First-principles data

[r2SCAN] Ba7IrB6O18 (R-3, No. 148): G = 30.5 GPa, Young modulus = 80.3 GPa, Poisson's ratio = 0.31, calculated density = 5.32 g/cm^3, hydrostatic bulk modulus = 69.9 GPa, universal elastic anisotropy (A_U) = 0.17
[r2SCAN] Au3Lu (Pmmn, No. 59): G = 35.4 GPa, Young modulus = 97.0 GPa, Poisson's ratio = 0.37, calculated density = 16.7 g/cm^3, hydrostatic bulk modulus = 123 GPa, universal elastic anisotropy (A_U) = 0.51
[r2SCAN] Ru2YB2 (Fddd, No. 70): G = 59.5 GPa, Young modulus = 162 GPa, Poisson's ratio = 0.36, calculated density = 7.28 g/cm^3, hydrostatic bulk modulus = 190 GPa, universal elastic anisotropy (A_U) = 1.0
[r2SCAN] AlCrGe (Fdd2, No. 43): G = 68.6 GPa, Young modulus = 163 GPa, Poisson's ratio = 0.18, calculated density = 5.70 g/cm^3, hydrostatic bulk modulus = 84.7 GPa, universal elastic anisotropy (A_U) = 0.27
[r2SCAN] AuAs (P42/mmc): G = 14.4 GPa, Young modulus = 40.8 GPa, Poisson's ratio = 0.42, calculated density = 9.31 g/cm^3, hydrostatic bulk modulus = 82.2 GPa, universal elastic anisotropy (A_U) = 5.9
[r2SCAN] TaLi4O5 (I4/m, No. 87): G = 66.1 GPa, Young modulus = 160 GPa, Poisson's ratio = 0.21, calculated density = 5.31 g/cm^3, hydrostatic bulk modulus = 85.1 GPa, universal elastic anisotropy (A_U) = 0.83
[r²SCAN+rVV10] C16H12N2O4PbS (P-1, No. 2): G = 7.8 GPa, Young modulus = 20.5 GPa, Poisson's ratio = 0.32, calculated density = 2.47 g/cm^3, hydrostatic bulk modulus = 17.6 GPa, universal elastic anisotropy (A_U) = 1.9
[r2SCAN] ZnBa4Si3 (Pmm2, No. 25): G = 17.3 GPa, Young modulus = 42.9 GPa, Poisson's ratio = 0.24, calculated density = 4.40 g/cm^3, hydrostatic bulk modulus = 26.4 GPa, universal elastic anisotropy (A_U) = 1.3